formula & symmetry & case & functional & calculated bandgap energy [eV] \\
\hline
intermetallic Ni5Co2Sn & I4/mmm & 10 GPa & r2SCAN & 0.00 \\